| formula | symmetry | case | theory | remark | result |
|---|---|---|---|---|---|
| RuSi | No. 221 | (111) biaxial tension, equal in-plane strains, zero out-of-plane normal stress | DFT (r2SCAN) | past the first instability in r2SCAN | mean in-plane Cauchy stress at a biaxial strain of 6% 19.2 GPa; mean in-plane Cauchy stress at a biaxial strain of 8% 24.4 GPa; mean in-plane Cauchy stress at a biaxial strain of 10% 28.5 GPa; mean in-plane Cauchy stress at a biaxial strain of 12% 31.6 GPa; mean in-plane Cauchy stress at a biaxial strain of 14% 33.8 GPa; mean in-plane Cauchy stress at a biaxial strain of 16% 35.2 GPa |
| hydroxylated monoclinic (-111) HfO2 with surface densities of 2.3 × 10¹⁴ cm⁻² terminal OH, 2.3 × 10¹⁴ cm⁻² bridging OH and 2.3 × 10¹⁴ cm⁻² H2O | - | F atom (bonded to Hf of the surface; accepting an H bond from O) of reacted XeF2 (split into Xe (with no bond to the surface) and 2 × F (on Hf)), adsorbed at an areal density of 0.76/nm² | HSE06 ΔSCF on r²SCAN+rVV10 geometries | not checked against measurements; other products may be lower | F 1s binding energy shift relative to F bonded to Xe in gas-phase XeF2 -2.85 eV |
| O-deficient t-ZrO2 (P42/nmc) with 1.56% of O sites vacant and uncompensated | - | Zr32O63 supercell in its lowest-energy orientation, clamped to the -2% biaxially strained (001) plane of the polar phase | HSE06 on r²SCAN+rVV10 geometries | the same calculation in r2SCAN+rVV10 missed its lab check | ΔE vs. polar Pca21 film 17.7 meV per formula unit |
| sapphire (Al2O3) | - | Ta_i, spin state with total moment 1 μB for defect charge 0 and 2 μB for defect charge -1, metastable form of the defect at charge 0 | hybrid DFT (HSE06) | one charge is never the lowest (negative U); the spin is unsure; one vibration describes it poorly; from an extrapolated curve; such values missed their lab check | S (q = -1, from the q = 0 geometry) 48 |
| reaction TiCpCl3(g) + 1/2 H2(g) + 7/2 SiH4(g) → TiSi2(s) + 3/2 SiCl2(g) + 5 CH4(g) | - | - | ωB97M-V with measured sublimation enthalpies and rev-vdW-DF2's formation energy of the solid | this method missed its lab check | heat of reaction at 298 K (ΔH) -3.77 eV |
| amorphous indium zinc oxide with an atomic In:Zn ratio of 1:3 | - | In atom (bonded to 5 O; 3.76 Å from the defect) at an O vacancy with one H 3.0 Å away (charge -1; as H on metal; the missing O was bonded to 1 In and 3 Zn; the metals nearest to the vacant site are Zn at 1.4 Å, Zn at 1.5 Å, In at 2.1 Å, Zn at 2.5 Å and Zn at 3.2 Å) | DFT (r2SCAN) | not checked against measurements; a learned potential made the glass; it may ionize in a larger cell; metals trap two of the electrons, and in HSE06 such forms are almost never as stable as charge +1; without the cell's charged background, about 0.2 eV higher per unit of positive charge; with the core hole its sign may differ | ΔEB(In 1s, initial state) with respect to the pristine-film In average -0.15 eV; initial-state In 1s core-level binding energy shift relative to the same atom in the defect-free structure -0.24 eV |
| bare (110)-oriented Mo | - | band of the antisymmetric deformation of CH3 bonded to three Mo (the higher in wavenumber of 2 such; one mode per cell) at the reacting site after the step AlMe2(OiPr) → AlMe(OiPr)* + Me*, cell area 1.1 nm² | DFT (PBEsol) | such values missed their lab check in r2SCAN+rVV10; the product may have lower forms | harmonic vibrational frequency 1256 cm^-1 |
| scission of surface-bound CH2CCHC into surface-bound CH2C and CHC on Ir(111) predosed with N to 3.9 atoms/nm² | - | surface cell area 1.03 nm² | rev-vdW-DF2 | - | dTS(C–C) of the breaking bond 2.15 Å; magnitude of the imaginary frequency at the transition state in the rigid-slab approximation 407 cm^-1; net Bader charge on the adsorbate in the activated complex -0.56 e; ΔE_ZPE‡ for the forward reaction -0.11 eV |
| single Co adatom on Ta(110) with 0.25 ML Pb substituted into the top layer | - | - | DFT (PBEsol) | not checked against measurements; the adatom is metastable, as it's lower once it enters or rearranges the surface; functionals disagree on its spin; the added element's arrangement is assumed | hopping diffusion barrier E_hop along the lowest-barrier direction 1.488 eV |
| reconstructed adsorbate-free β-Si3N4(0001) | - | one impact of a neutral 35 eV Ar atom, 0° off-normal, 0 K slab, initial line of flight 1.78 Å from N (z = 0.8 Å) and 0.46 Å from Si (z = 1.9 Å), depth z positive into the slab from the outermost host atom | r²SCAN molecular dynamics | one trajectory, not a mean | projectile depth after 34.5 fs 0.91 Å; projectile depth after 51.3 fs 0.68 Å; projectile depth after 68.5 fs 0.19 Å; projectile depth after 84.7 fs -0.40 Å; projectile depth after 115 fs -1.69 Å; projectile depth after 130.1 fs -2.34 Å |
| the reaction AlCl2F* → AlCl2* + F* on Al/Ir-terminated IrAl(110) precovered with 11.7 F per nm² | - | 1.02 nm² cell | harmonic transition-state theory on optB88-vdW//rev-vdW-DF2 | the same calculation in rev-vdW-DF2 missed its lab check on clean surfaces' barriers; the surface itself rearranges; an adsorbed state may be short-lived; the layer has a lower arrangement that the search missed; the layer rearranges into a higher form than its reference, and a lower one may exist; may include a further rebuilding of the surface; only an estimate, as no saddle converged; may be too fast, as any rise to the separated fragments isn't counted | decadic logarithm of the forward rate coefficient in s⁻¹ at 200 °C -3.1; decadic logarithm of the forward rate coefficient in s⁻¹ at 300 °C -0.2; decadic logarithm of the forward rate coefficient in s⁻¹ at 400 °C 1.8 |
| atomic P adsorbed on Al/Ru-terminated RuAl(110) | - | - | rev-vdW-DF2 | - | Bader charge on the adsorbate (net) -0.38 e; change in work function due to adsorption of one adsorbate per 1.01 nm² 0.05 eV; highest adsorbate normal-mode frequency (harmonic approximation) 354 cm^-1 |
| bare (111) surface of cubic bixbyite Y2O3 | - | O atom (in CH3O; bonded to C, and to 2 Y of the surface) of reacted MeOH (split into CH3O (on Y) and H (on O)), adsorbed at an areal density of 0.52/nm² | r²SCAN ΔSCF on r²SCAN+rVV10 geometries | not checked against measurements; other products may be lower | O 1s CLS (ref. O bonded to H and C in MeOH gas) -3.49 eV; initial-state part of the O 1s shift (relative to O bonded to H and C in gaseous MeOH) -0.87 eV; final-state (screening) part of the O 1s shift (relative to O bonded to H and C in gaseous MeOH) -2.62 eV |
| H-decorated N_Si near the (001) Si–HfO2 interface | - | depth 2.1 Å in the Si, upper (001) face against HfO2, interface 1 | hybrid DFT (HSE06) | one site in one model; its depth differs with its charge; not checked against measurements | E_bind (EF at Si VBM, relative to interstitial H at 7.9 Å depth in Si, positive = bound) 1.91 eV |
| InGaZnO4 in a low-density amorphous state at 5.53 g/cm³ | - | O atom (bonded to 1 In, 1 Ga and 1 Zn; to 2 In, 1 Ga and 1 Zn without the defect; 3.47 Å from the defect) at an O vacancy holding two H (charge 0; as two H on metals; the missing O was bonded to 3 In and 1 Ga; nearest metals Ga at 1.9 Å, In at 2.3 Å, In at 2.4 Å, In at 2.8 Å and Zn at 3.3 Å) | DFT (r2SCAN) | not checked against measurements; a learned potential made the glass; includes a lasting rearrangement of the glass; with the core hole its sign may differ | ΔEB(O 1s, initial state) with respect to the pristine-film O average -0.07 eV; initial-state O 1s core-level binding energy shift relative to the same atom in the defect-free structure -0.40 eV |
| diffusion of the pair of substitutional Sb and a vacancy on Si sites in bulk C11b MoSi2 | - | - | DFT (PBEsol) | not checked against measurements | activation energy for migration 0.97 eV |
| amorphous indium gallium oxide with an atomic In:Ga ratio of 1:1 | - | Ga atom (bonded to 4 O; 3.92 Å from the defect) at an O vacancy holding one H (charge -1; as H on metal; the missing O was bonded to 3 In and 1 Ga; nearest metals Ga at 1.5 Å, In at 2.4 Å, In at 2.4 Å, In at 2.5 Å and Ga at 3.6 Å) | DFT (r2SCAN) | such values missed their lab check; a learned potential made the glass; it may ionize in a larger cell; metals trap two of the electrons, and in HSE06 such forms are almost never as stable as charge +1 | C_Q (e²qQ/h) of ⁷¹Ga 18.2 MHz; ηQ 0.24 |
| silicon–hydrogen bond scission in SiH(OH)2-H on reaction with OH⁻ under aqueous conditions | - | associative attack at 1 molar etchant, with 3 more water molecules included explicitly | PBE0-D3(BJ)/SMD//B3LYP-D4 | this method missed its lab check | ΔG of the product complex vs. separated reactants (25 °C) -93.6 kJ mol⁻¹ |
| surface reaction CH3CH(CH3)OH* → CH3CH(CH2)OH* + H* over Rh(111) at a Me-amd coverage of 2.5 per nm² | - | 1.57 nm² cell, Me-amd: N,N'-dimethylacetamidinate | r²SCAN+rVV10//rev-vdW-DF2 | the same calculation in rev-vdW-DF2 missed its lab check on clean surfaces' barriers; the slab's lower magnetic state isn't used; it binds differently on the clean surface; the clean surface's cell may differ in width | transition-state destabilization relative to the clean surface, both energies referenced to the gas (positive = less stable) 0.18 eV |
| Si2CN4 | Aea2 | Y on Si's site, with the pure elements as reservoirs | r²SCAN with HSE06 band edges | not converged with the cell's size; not checked against measurements | defect formation energy with EF halfway between the VBM and CBM 0.04 eV; most stable charge state with the Fermi level at midgap -1 e |
| wurtzite AlN | P63mc | Zn on Al's site next to a vacancy of Al, net spin 2 μB at charge 0 and 3 μB at charge -1 | DD-r²SCAN | the spin is unsure; may be a broken-symmetry spin state; such values missed their lab check | E_rel (q = 0, from the q = -1 geometry) 0.74 eV; S (q = 0, from the q = -1 geometry) 12; effective phonon energy ħΩ in charge state 0, along the 0/-1 configuration coordinate 55 meV; E_rel (q = -1, from the q = 0 geometry) 0.56 eV; S (q = -1, from the q = 0 geometry) 8.7; effective phonon energy ħΩ in charge state -1, along the 0/-1 configuration coordinate 52 meV |
| S_O near the interface of monolayer MoS2 capped with amorphous HfO2 | - | 3-coordinated site (all Hf) in amorphous HfO2, 1.4 Å away from interface 2 | HSE06+D3(BJ) | one site in one model; includes a wider rearrangement of the stack; this method missed its lab check; includes rebonding | total mass-weighted displacement, +2/0 18.8 amu^½ Å |
| amorphous In-Ga oxide (In:Ga = 2:1) | - | O atom (bonded to 3 In and 1 Ga at 1.83 to 2.26 Å) (the higher in coupling of 2 such), defect-free, quenched sample 3 | r²SCAN with semicore states | such values missed their lab check; a learned potential made the glass | oxygen-17 quadrupolar coupling C_Q -1.49 MHz |
| the product complex of the gas-phase protolysis ScCl3 + HBr → ScBrCl2 + HCl | - | singlet | ωB97X-D3(BJ) | - | H–Cl distance (bond formed in the reaction) 1.30 Å; Mayer bond order of the H–Cl bond formed in the reaction 0.91 |